1. gallium arsenide (#62), (010) surface: r²SCAN+rVV10 surface energy σ 0.60 J/m^2 [measured: GaAs (zinc-blende, F-43m): surface energy = 0.86 J/m² ((110) face)]
2. B₆Mn₆Zn (#65), (010) surface: DFT-PBEsol surface energy σ 2.03 J/m^2
3. GeSbSe2Br (R-3m), (0001) surface: r²SCAN+rVV10 surface energy σ 0.12 J/m^2
4. tantalum borate (#141), (112) surface: DFT-r2SCAN surface energy σ 1.07 J/m^2
5. Bi₂O₄Pb (#12), (010) surface: r²SCAN+rVV10 surface energy σ 0.25 J/m^2
6. Li₆O₆W (#148), (213̄4) surface: DFT-PBEsol surface energy σ 0.67 J/m^2
7. BNO₃SnTi (#143), (0001) surface: DFT-r2SCAN surface energy σ 0.02 J/m^2
8. NaGaSe2 (I-42d), (101) surface: r²SCAN+rVV10 surface energy σ 0.48 J/m^2
9. Cu₂MgO₄ (#141), (105) surface: r²SCAN+U (remark: may be polar) surface energy σ 1.04 J/m^2
10. La3SnC (Pm-3m), (110) surface: DFT-r2SCAN (remark: perhaps lowered by a distortion) surface energy σ 0.83 J/m^2
11. Ge₈Ni₈Y₃ (#123), (117) surface, without spin polarization: DFT-r2SCAN surface energy σ 1.27 J/m^2
12. magnesium orthovanadate (#64), (130) surface: r²SCAN+rVV10 surface energy σ 1.14 J/m^2